Computed values

Within r²SCAN ΔSCF on r²SCAN+rVV10 geometries, a Ge atom (in GeH3; bonded to 3 H, and to N of the surface) of reacted GeH4 (split into GeH3 (on N) and H (on Al)) on pristine AlN(10-10) (coverage 1.08 per nm²) (remark: its lab check passed, but had no case like this; a 3p hole stands in for the 3d one; other products may be lower) is found to have a Ge 3d5/2 BE (vs. E_vac of the adsorbate-free surface, one-point calibration to experiment) of 36.11 eV.

Within PBEsol ΔSCF on r²SCAN+rVV10 geometries, a Ge atom (bonded to 4 Cl) of intact adsorbed GeCl4 on pristine TiN(100) (coverage 0.86 per nm²) (remark: its lab check passed, but had no case like this; partly dissociated, with a bond stretched by over 18%; a 3p hole stands in for the 3d one) is found to have a Ge 3d5/2 BE (vs. E_F, one-point calibration to experiment) of 30.74 eV.

A surface Ge atom (bonded to 3 Si, and to In of the adsorbate; 0.3 Å below the adsorbate-free surface's top heavy atom) beside reacted InMe3 (split into CH3In (on Ge and Si), CH3 (on Ge) and CH3 (on Si)) on bare Si0.5Ge0.5(100) slab with surface dimers buckled in a p(2 × 2) pattern (coverage 0.82 per nm²) was studied in HSE06 ΔSCF on r²SCAN+rVV10 geometries (remark: its lab check passed, but had no case like this; one random arrangement of the alloy; a 3p hole stands in for the 3d one; other products may be lower), where its Ge 3d5/2 BE (vs. E_vac of the adsorbate-free surface, one-point calibration to experiment) equals 33.68 eV and its Ge 3d5/2 chemical shift referenced to the substrate's own Ge 3d5/2 line equals -0.26 eV.

A surface Ge atom (bonded to H and 2 Ge, and to Mo of the adsorbate; 0.1 Å above the adsorbate-free surface's top heavy atom) beside reacted MoO2Cl2 (inserted into a surface Ge-Ge bond) on hydrogen-passivated Ge(100)-2×1 surface with a single H on every dimer atom (coverage 0.78 per nm²) was studied in HSE06 ΔSCF on r²SCAN+rVV10 geometries (remark: its lab check passed, but had no case like this; a 3p hole stands in for the 3d one; other products may be lower), where its Ge 3d5/2 BE (vs. E_vac of the adsorbate-free surface, one-point calibration to experiment) equals 33.72 eV and its Ge 3d5/2 chemical shift referenced to the substrate's own Ge 3d5/2 line equals 0.02 eV.